DFT results

rev-vdW-DF2 predicts that the reaction CH3CH(CH3)OH* → CH3CH(CH2)OH* + H* on Ir(111) precovered with 2.9 CH2CHCH2 per nm² (1.03 nm² cell) (remark: the layer rearranges into a higher form than its reference, and a lower one may exist) has a C-H distance in the transition state (breaking bond) of 1.45 Å, a magnitude of the transition state's imaginary frequency (rigid slab) of 855 cm-1, a net Bader charge on the adsorbate in the transition state of 0.07 e and a zero-point correction to the forward barrier of -0.13 eV.
rev-vdW-DF2 predicts that CH3CH2OH(ads) → CH3CHOH(ads) + H(ads) on Ru(0001) at a C2H5 precoverage of 4.9 nm⁻² (in-plane cell area 1.02 nm²) (remark: the layer has a lower arrangement that the search missed; the barrier may be too high, as the path starts above the reactants' lowest state; the search may have missed a lower arrangement of the layer) has a C-H distance in the transition state (breaking bond) of 1.56 Å, a magnitude of the transition state's imaginary frequency (rigid slab) of 928 cm-1, a net Bader charge on the adsorbate in the transition state of -0.14 e and a zero-point correction to the forward barrier of -0.16 eV.